Within evGW0@r²SCAN, InSc2Al4N7 [R3m] (-2% biaxial strain in the (0001) plane) is found to have a computed band gap of 2.70 eV.
Within r²SCAN+rVV10, Y2AsPO6 [R3m, No. 160] (at the lattice parameters of Sc2AsPO6) is found to have a computed band gap of 4.04 eV.
Hf2ZrTiO8 [C2/m, No. 12] was studied in evGW0@r²SCAN, where its computed band gap equals 4.70 eV.
MgPb2ZnS4 [I-4, No. 82] was studied in DFT-PBEsol (remark: doubtful: the cell's symmetry or starting geometry may have kept it from a lower structure), where its computed band gap equals 0.98 eV.